Computed values

When an O atom (neighbours Zn at 1.89 Å (which has 4 O), Zn at 1.95 Å (5 O), In at 2.02 Å (5 O); 3.09 Å from the defect) at an O vacancy (charge +2; the missing O was bonded to 1 In, 1 Ga and 2 Zn; nearest metals In at 2.4 Å, Zn at 2.4 Å, Ga at 2.6 Å, Zn at 3.0 Å and Zn at 3.2 Å) in a-InGaZnO4 (cooling rate 270 K/ps) (convolved with a 1 eV broadening function, energies calibrated on the observed peak of ZnO) is calculated with r2SCAN with a full core hole (remark: such values missed their lab check; a learned potential made the glass), the oxygen K-edge photoabsorption onset (defined by σ reaching 0.25 Mb) is 531.05 eV, the intensity-weighted mean energy of the O K-edge absorption (528–548 eV) is 538.46 eV, the X-ray absorption peak energy Ep (O K edge, 1st of 3 peaks) is 533.8 eV, the E_peak (O K-edge XAS, 2nd of 3 peaks) is 536.6 eV and the photon energy at the 3rd of 3 O K-edge absorption maxima is 541.6 eV.